SnCoLa₂O₆ [P2₁/c] by r2SCAN+U => hole mass (at 15° from the normal to the ab plane) 3.0 m_e, hole mass (along b) 3.9 m_e, hole mass (at 15° from a) 5.5 m_e
Fe₁₂Tb₂P₇ [Pm] by DFT (r2SCAN) => electrons per atom (filled shells, Tb 5d) 2.6, band centre from the Fermi level (filled shells, Tb 5d) -3.59 eV, electrons per atom (filled shells, Fe 3d) 6.8, band centre from the Fermi level (filled shells, Fe 3d) -2.82 eV, electrons per atom (filled shells, P 3p) 3.9, band centre from the Fermi level (filled shells, P 3p) -5.23 eV